Calculated properties

PdScSi [Pnma]; SevenNet-l3i5 (machine-learned potential); formation energy -0.99 eV atom⁻¹